DFT results

r²SCAN+rVV10 gives Nb2SiS10 (space group P21212) a shear elastic modulus of 11.2 GPa, an E-modulus of 27.7 GPa, a Poisson's ratio ν of 0.24, a ρ of 2.77 g cm⁻³, an incompressibility K of 13.3 GPa and a universal anisotropy index A^U of 3.3.